First-principles data

IrZn2 (Cmcm) by r2SCAN+rVV10 => spin polarisation of the current, negative for the minority spin 0.00 %, root-mean-square Fermi velocity 8.39 10⁵ m/s, lowest plasma frequency of any direction 4.13 eV, resistivity times mean free path 15.4 10⁻¹⁶ Ω m², resistivity times mean free path, along the best axis 9.3 10⁻¹⁶ Ω m², resistivity times mean free path, along the worst axis 23.3 10⁻¹⁶ Ω m²
rhombohedral As₃Ge (R3̄m, rhombohedral) by r²SCAN => spin polarisation of the current, negative for the minority spin 0.00 %, lowest plasma frequency of any direction 4.24 eV, highest plasma frequency of any direction 4.81 eV, resistivity times mean free path 22.2 10⁻¹⁶ Ω m², resistivity times mean free path, along the best axis 18.4 10⁻¹⁶ Ω m², resistivity times mean free path, along the worst axis 24.7 10⁻¹⁶ Ω m²
cubic SeTl (Fm3̄m, cubic) by r²SCAN => spin polarisation of the current, negative for the minority spin 0.00 %, lowest plasma frequency of any direction 6.13 eV, highest plasma frequency of any direction 6.13 eV, resistivity times mean free path 11.4 10⁻¹⁶ Ω m², resistivity times mean free path, along the best axis 11.4 10⁻¹⁶ Ω m², resistivity times mean free path, along the worst axis 11.4 10⁻¹⁶ Ω m²
cubic Bi₂FO₃ (Pn3̄m, cubic) by r2SCAN+rVV10 => spin polarisation of the current, negative for the minority spin -65 %, root-mean-square Fermi velocity 2.20 10⁵ m/s, lowest plasma frequency of any direction 1.88 eV, resistivity times mean free path 30.9 10⁻¹⁶ Ω m², resistivity times mean free path, along the best axis 30.9 10⁻¹⁶ Ω m², resistivity times mean free path, along the worst axis 30.9 10⁻¹⁶ Ω m²